First-principles data

| crystal | symmetry | functional | calculated minimum direct band gap [eV] |
|---|---|---|---|
| Ra2BaIrO6 | C2/m | hybrid DFT (HSE06) | 1.98 |
| Ba(BF4)2 | Fddd | hybrid DFT (HSE06) | 10.29 |